DFT results

With r2SCAN meta-GGA, we obtain for Sr2HfGeO6 [I4/m] a density of 7.05 g/cm³, an energy above competing phases of 7 meV/atom and a cohesive energy of 6.17 eV/atom. Calculations on Fe2RhBO6 [Pnma] with r²SCAN+U yield a density of 5.49 g/cm³ and an energy above competing phases of 47 meV/atom. Calculations on Pd3Pb3Bi4 [R-3] (no spin) with r²SCAN+rVV10 yield a density of 11.13 g/cm³, a cohesive energy of 3.44 eV/atom and a states at Fermi level of 0.464 per eV per atom. Calculations on GaSi7Te2 [Cmc2_1] with r²SCAN+D4 yield a density of 3.56 g/cm³. Calculations on wolframite-type nickel molybdate with r²SCAN+U+rVV10 yield a density of 5.75 g/cm³ and an energy above competing phases of -77 meV/atom. With r2SCAN meta-GGA, we obtain for BiAlF6 [R-3] a density of 5.25 g/cm³, an energy above competing phases of 52 meV/atom and a cohesive energy of 4.58 eV/atom. With r²SCAN+U+rVV10, we obtain for Mn2O3(SeO4) [P-3] a density of 4.12 g/cm³ and an energy above competing phases of 205 meV/atom. Calculations on Zr2SbN2 [P-3m1] with r2SCAN meta-GGA yield a density of 6.52 g/cm³, an energy above competing phases of 100 meV/atom, a cohesive energy of 6.16 eV/atom and a states at Fermi level of 0.29 per eV per atom. With r²SCAN+rVV10, we obtain for ordered Zr1.5Ti1.5W2Se4.5S5.5 [P3] a density of 5.62 g/cm³ and a cohesive energy of 5.37 eV/atom. Calculations on Au (gold) [P-3] with r²SCAN+rVV10 yield a density of 18.69 g/cm³, a cohesive energy of 3.78 eV/atom and a states at Fermi level of 0.276 per eV per atom. In the lab, Au (Fm-3m) shows a density of 19.3 g/cm³ (pure). In the lab, Au (fcc, Fm-3m) shows a cohesive energy of 3.81 eV per atom. Calculations on KPtBi [Cmcm] with r²SCAN+rVV10 yield a density of 8.17 g/cm³, an energy above competing phases of 47 meV/atom, a cohesive energy of 3.54 eV/atom and a states at Fermi level of 0.30 per eV per atom. Calculations on W3SeF16 [P-1] with r²SCAN+rVV10 yield a density of 5.21 g/cm³, an energy above competing phases of 25 meV/atom and a cohesive energy of 4.80 eV/atom. With r2SCAN meta-GGA, we obtain for RuB2 (ruthenium diboride) [R-3m] a density of 7.63 g/cm³, an energy above competing phases of 86 meV/atom, a cohesive energy of 6.43 eV/atom and a states at Fermi level of 0.51 per eV per atom. Experiment gives RuB2 (Pmmn) a density of 7.567 g/cm³ (X-ray). Calculations on CaO2 (calcium peroxide) [C2/c] (no spin) with r2SCAN meta-GGA yield a density of 3.24 g/cm³ and a cohesive energy of 4.75 eV/atom. As measured, CaO2 (I4/mmm) has a density of 3.23 g/cm³. With r2SCAN meta-GGA, we obtain for Sr5Sn2P6 [Pbam] a density of 4.06 g/cm³, an energy above competing phases of 14 meV/atom and a cohesive energy of 3.78 eV/atom. Calculations on Ge2SiSe4Br4 [P222_1] with r²SCAN+rVV10 yield a density of 3.83 g/cm³, an energy above competing phases of 33 meV/atom and a cohesive energy of 3.23 eV/atom.